First-principles data

Task: estimate the DFT-r2SCAN result for Cd$_{\mathrm{Ga}}$ (site 2 of 4) in Ga$_{4}$Al$_{4}$AsSb$_{7}$ (space group No. 8) (with 12.5% cadmium).
Answer: lattice constant a 14.36 angstrom, lattice parameter b 4.297 angstrom, c-axis lattice parameter 15.05 angstrom, average of the 4 shortest interatomic distances from the doping site 2.761 angstrom and change in cell volume per atom 0.979 %

Task: estimate the DFT-r2SCAN result for Ba substituting for Rb in RbKAgP (space group Amm2) (1 in 8).
Answer: lattice constant a 5.993 angstrom, lattice parameter b 10.06 angstrom, c-axis lattice parameter 7.841 angstrom, average of the 15 shortest interatomic distances from the doping site 3.740 angstrom and change in cell volume per atom -0.876 %

Task: estimate the DFT-r2SCAN result for Ni2AgZnF8 (space group Cmmm) (remark: not the ground state).
Answer: lattice constant a 6.666 angstrom, lattice parameter b 6.710 angstrom and c-axis lattice parameter 6.425 angstrom

Q: What does DFT-PBEsol give for Zn$_{\mathrm{Al}}$ (site 3 of 3) in Al$_{3}$B$_{3}$As$_{4}$Sb$_{2}$ (space group No. 156) (with 8.33% zinc)?
A: The lattice constant a is 3.770 angstrom, the c-axis lattice parameter is 19.21 angstrom, the average of the 4 shortest interatomic distances from the doping site is 2.368 angstrom and the change in cell volume per atom is -0.110 %.